Computed values

According to PBEsol on r2SCAN geometries, the model's 2 Hf atoms bonded to seven O and one N in the amorphous HfO2 in a stack of TaN(001)–amorphous HfO2–TaN(001) junction with O added at an areal density of 4.8 nm⁻² (remark: atoms' shifts narrowly missed their lab check; one small model of the interface; the stack has a lower, rebuilt form; the shift's zero is unsure by a few tenths of an eV; the frozen core made Hf's shifts 21% too large in test molecules) has an average initial-state Hf 4f core-level shift relative to the mean line in amorphous HfO2 3 to 5.5 Å from the metal of -0.01 eV, a lowest hafnium 4f core-level binding-energy shift (initial state) from the average over the amorphous HfO2 region 3 to 5.5 Å from the metal of -0.12 eV and a highest initial-state Hf 4f chemical shift referenced to the mean peak position in amorphous HfO2 between 3 and 5.5 Å from the metal of 0.10 eV.

At the PBEsol on HSE06 geometries level, the model's 9 Hf atoms bonded to six O in the amorphous Hf0.5Zr0.5O2 in a stack of Si(001)/SiO2/Hf0.5Zr0.5O2 stack (remark: atoms' shifts narrowly missed their lab check; one small model of the interface; the frozen core made Hf's shifts 21% too large in test molecules) shows a mean initial-state ΔBE(Hf 4f) relative to the a-Hf0.5Zr0.5O2 interior average of 0.04 eV, a lowest initial-state contribution to the hafnium 4f chemical shift from the mean peak position inside the amorphous Hf0.5Zr0.5O2 of -0.36 eV and a Hf 4f ΔBE_max (initial state, vs. a-Hf0.5Zr0.5O2 interior mean) of 0.30 eV.

According to PBEsol on HSE06 geometries, the model's 4 Hf atoms bonded to five O and one N in the amorphous HfO2 in a stack of (0001) GaN capped with HfO2 (remark: atoms' shifts narrowly missed their lab check; one small model of the interface; the frozen core made Hf's shifts 21% too large in test molecules) has a mean initial-state ΔBE(Hf 4f) relative to the a-HfO2 interior average of -0.02 eV, a lowest initial-state contribution to the hafnium 4f chemical shift from the mean peak position inside the amorphous HfO2 of -0.28 eV and a Hf 4f ΔBE_max (initial state, vs. a-HfO2 interior mean) of 0.47 eV.

According to PBEsol on r2SCAN geometries, the model's 3 Hf atoms bonded to five O and one W in the monoclinic HfO2(010) in a stack of monoclinic HfO2(010) between W(110) electrodes (remark: atoms' shifts narrowly missed their lab check; one small model of the interface; the shift's zero is unsure by a few tenths of an eV; the frozen core made Hf's shifts 21% too large in test molecules) has an initial-state ⟨ΔBE⟩ of Hf 4f vs. the monoclinic HfO2(010) average at 3–5.5 Å from the metal of -0.38 eV, a lowest Hf 4f binding-energy shift in the initial-state approximation, with respect to the average for atoms 3–5.5 Å from the metal in monoclinic HfO2(010) of -0.62 eV and a maximum Hf 4f BE shift without core-hole screening, w.r.t. the mean for the region of m-HfO2(010) lying 3 to 5.5 Å from the metal of -0.19 eV.

At the PBEsol on HSE06 geometries level, the model's 24 Hf atoms bonded to six O in the amorphous HfO2 in a stack of HfO2 on In-terminated InAs(001) (remark: atoms' shifts narrowly missed their lab check; one small model of the interface; the frozen core made Hf's shifts 21% too large in test molecules) shows a mean initial-state ΔBE(Hf 4f) relative to the a-HfO2 interior average of -0.09 eV, a lowest initial-state contribution to the hafnium 4f chemical shift from the mean peak position inside the amorphous HfO2 of -0.54 eV and a Hf 4f ΔBE_max (initial state, vs. a-HfO2 interior mean) of 0.50 eV.

According to PBEsol on r2SCAN geometries, the model's 27 Hf atoms bonded to seven O in the orthorhombic Hf0.5Zr0.5O2 in a stack of orthorhombic Hf0.5Zr0.5O2 between W(001) electrodes with 6.0 more O per nm² (remark: atoms' shifts narrowly missed their lab check; one small model of the interface; the stack has a lower, rebuilt form; the shift's zero is unsure by a few tenths of an eV; the frozen core made Hf's shifts 21% too large in test molecules) has a mean initial-state Hf 4f binding-energy shift (relative to the mean line 3 to 5.5 Å from the metal in the orthorhombic Hf0.5Zr0.5O2) of -0.03 eV, a lowest initial-state Hf 4f binding-energy shift (relative to the mean line 3 to 5.5 Å from the metal in the orthorhombic Hf0.5Zr0.5O2) of -0.22 eV and a highest initial-state Hf 4f binding-energy shift (relative to the mean line 3 to 5.5 Å from the metal in the orthorhombic Hf0.5Zr0.5O2) of 0.40 eV.

At the PBEsol on HSE06 geometries level, the model's 11 Hf atoms bonded to six O in the amorphous Hf0.5Zr0.5O2 in a stack of amorphous SiO2 with an amorphous Hf0.5Zr0.5O2 overlayer (remark: atoms' shifts narrowly missed their lab check; one small model of the interface; the frozen core made Hf's shifts 21% too large in test molecules) shows a mean initial-state ΔBE(Hf 4f) relative to the a-Hf0.5Zr0.5O2 interior average of -0.16 eV, a lowest initial-state contribution to the hafnium 4f chemical shift from the mean peak position inside the amorphous Hf0.5Zr0.5O2 of -0.47 eV and a Hf 4f ΔBE_max (initial state, vs. a-Hf0.5Zr0.5O2 interior mean) of 0.48 eV.

At the PBEsol on r2SCAN geometries level, the model's 14 Hf atoms bonded to six O in the monoclinic HfO2(010) in a stack of m-HfO2(010) with TiN(001) top and bottom electrodes and 3.7 additional O atoms per nm² (remark: atoms' shifts narrowly missed their lab check; one small model of the interface; the shift's zero is unsure by a few tenths of an eV; the frozen core made Hf's shifts 21% too large in test molecules) shows an initial-state ⟨ΔBE⟩ of Hf 4f vs. the monoclinic HfO2(010) average at 3–5.5 Å from the metal of 0.02 eV, a lowest Hf 4f binding-energy shift in the initial-state approximation, with respect to the average for atoms 3–5.5 Å from the metal in monoclinic HfO2(010) of -0.31 eV and a maximum Hf 4f BE shift without core-hole screening, w.r.t. the mean for the region of m-HfO2(010) lying 3 to 5.5 Å from the metal of 0.34 eV.

At the PBEsol on r2SCAN geometries level, the model's 24 Hf atoms bonded to seven O in the orthorhombic Hf0.5Zr0.5O2 in a stack of orthorhombic Hf0.5Zr0.5O2 between TiN(111) electrodes (remark: atoms' shifts narrowly missed their lab check; one small model of the interface; the stack's own moments are left out; the shift's zero is unsure by a few tenths of an eV; the frozen core made Hf's shifts 21% too large in test molecules) shows a mean initial-state Hf 4f binding-energy shift (relative to the mean line 3 to 5.5 Å from the metal in the orthorhombic Hf0.5Zr0.5O2) of 0.02 eV, a lowest initial-state Hf 4f binding-energy shift (relative to the mean line 3 to 5.5 Å from the metal in the orthorhombic Hf0.5Zr0.5O2) of -0.42 eV and a highest initial-state Hf 4f binding-energy shift (relative to the mean line 3 to 5.5 Å from the metal in the orthorhombic Hf0.5Zr0.5O2) of 0.29 eV.